Simulation summary

Task: estimate the HSE06 on r²SCAN geometries result for a Ga atom (bonded to 4 O; 3.98 Å from the defect) at interstitial H (charge -1; as a hydroxyl; nearest metals Ga at 2.3 Å, Ga at 2.5 Å, Ga at 2.6 Å, Zn at 2.7 Å and Ga at 2.9 Å) in amorphous Ga-Zn oxide (Ga:Zn = 5:1) (remark: such values missed their lab check; a learned potential made the glass; metals trap two of the electrons; the sign means little, as η is near 1).
Answer: nuclear quadrupole coupling constant C_Q of ⁷¹Ga -14.6 MHz

Q: What does LAK on r²SCAN geometries give for a Ga atom (bonded to 4 O; to 5 O without the defect; 2.42 Å from the defect) at an O vacancy (charge +2; the missing O was bonded to 3 In and 1 Ga; nearest metals In at 2.3 Å, Ga at 2.4 Å, In at 2.5 Å, In at 3.2 Å and Ga at 3.5 Å) in a-In-Ga-O (cation ratio In:Ga = 2:1) (remark: such values missed their lab check; a learned potential made the glass)?
A: The nuclear quadrupole coupling constant C_Q of ⁷¹Ga is 20.1 MHz.

Task: estimate the HSE06 on r²SCAN geometries result for a Ga atom (bonded to 4 O at 1.81 to 1.92 Å) (the 2nd highest in coupling of 6 such) in a-Ga-Zn-O (cation ratio Ga:Zn = 1:1) (no defects, quench #3) (remark: such values missed their lab check; a learned potential made the glass).
Answer: nuclear quadrupole coupling constant C_Q of ⁷¹Ga 14.5 MHz

Q: What does r2SCAN give for a Ga atom (bonded to 4 O at 1.80 to 1.92 Å) in a-Ga-Zn-O (cation ratio Ga:Zn = 1:5) (no defects, quench #3) (remark: such values missed their lab check; a learned potential made the glass)?
A: The nuclear quadrupole coupling constant C_Q of ⁷¹Ga is 12.5 MHz and the quadrupolar asymmetry parameter η_Q is 0.89.

Q: What does r2SCAN give for a Ga atom (bonded to 4 O; 3.75 Å from the defect) at an O vacancy (charge +2; the missing O was bonded to 2 Ga and 1 Zn; nearest metals Ga at 1.7 Å, Ga at 2.3 Å, Zn at 2.5 Å, Ga at 3.4 Å and Zn at 3.7 Å) in a-InGaZnO (In:Ga:Zn = 2:3:1) (remark: such values missed their lab check; a learned potential made the glass; includes a lasting rearrangement of the glass)?
A: The nuclear quadrupole coupling constant C_Q of ⁷¹Ga is 10.8 MHz and the quadrupolar asymmetry parameter η_Q is 0.15.

Q: What does r2SCAN give for a Ga atom (bonded to 4 O at 1.78 to 1.88 Å) in a-InGaZnO (In:Ga:Zn = 1:3:2) (no defects, quench #8) (remark: such values missed their lab check; a learned potential made the glass)?
A: The nuclear quadrupole coupling constant C_Q of ⁷¹Ga is -18.9 MHz and the quadrupolar asymmetry parameter η_Q is 0.48.

Q: What does HSE06 on r²SCAN geometries give for a Ga atom (bonded to 4 O; 3.29 Å from the defect) at interstitial H (charge -1; as H on metal; nearest metals Ga at 1.8 Å, In at 1.9 Å, Ga at 2.2 Å, Ga at 3.2 Å and Ga at 3.3 Å) in a-InGaZnO (In:Ga:Zn = 1:4:1) (remark: such values missed their lab check; a learned potential made the glass; usually not the lowest form at this charge; includes a lasting rearrangement of the glass)?
A: The nuclear quadrupole coupling constant C_Q of ⁷¹Ga is -14.2 MHz.

Task: estimate the r2SCAN result for a Ga atom (bonded to 4 O; 3.77 Å from the defect) at an O vacancy with one H 2.1 Å away (charge -1; as H on metal; the missing O was bonded to 2 Ga and 1 Zn; the metals nearest to the vacant site are Ga at 1.4 Å, Ga at 1.4 Å, Zn at 1.9 Å, Ga at 3.8 Å and In at 3.8 Å) in amorphous InGaZnO4 of low density (5.24 g/cm³) (remark: such values missed their lab check; a learned potential made the glass; metals trap two of the electrons, and in HSE06 such forms are almost never as stable as charge +1).
Answer: nuclear quadrupole coupling constant C_Q of ⁷¹Ga -15.3 MHz and quadrupolar asymmetry parameter η_Q 0.40